Compound, System, Method, Remark, Result
H solute at the Σ5(210)[001] STGB in bcc Mo, 1 solute atom per 0.89 nm², GGA-PBEsol, the same calculation in r2SCAN missed its lab check, segregation energy from an interstitial site in bulk Mo (negative if bound) (most stable site) -0.93 eV
H at the coincidence interface of Mo(110) with bcc Ta(110), "most stable interstitial site, one solute atom per 0.63 nm², matched at 9:8 surface cells, rotated by 19.5°, Ta strained by 1.1% and 1.1%", r²SCAN, "not checked against measurements; an idealized interface, with no sites tried inside the Ta; an atom of the conductor has entered the other material", segregation energy from an interstitial site in bulk Mo (negative if bound) -0.72 eV